PBE0-D3(BJ)/SMD//B3LYP-D4 run on the aqueous reaction HOOCCOOH + Sn(OH)3(OGa(OH)2(H2O)) → Ga(OH)2(OC(O)(C(O)(OH)))(H2O) + Sn(OH)4, undissociated molecules at 1 mol/L in pure water, no explicit solvent (remark: checked against only a few measurements) finished: Gibbs energy of reaction at 25 °C = -26.4 kJ/mol
transition-state theory on r2SCAN+rVV10 (no better than guessing on published processes) run on uncovered Mo(110) vs. NH2/NH-terminated amorphous Si3N4 (4.3 and 4.3 per nm² respectively), initial uptake of Mo(CO)6 after the inhibitor 2,2,6,6-tetramethyl-3,5-heptanedione (enol) (100 Pa; a layer with a one-molecule gap in each cell wherever it stays), precursor pressure of 10 Pa (remark: this method missed its lab check on sticking probabilities; first steps on ideal surfaces, not a film's selectivity; one patch of a glass that a learned potential made; the slab has a lower form; this approach missed its lab check on selectivity; uptake on Mo(110) may be too high) finished: log10 of the uptake rate on Mo(110) over that on Si3N4 (150 °C) = 11.8, log10 of the uptake rate on Mo(110) over that on Si3N4 (250 °C) = 10.3, log10 of the uptake rate on Mo(110) over that on Si3N4 (350 °C) = 9.3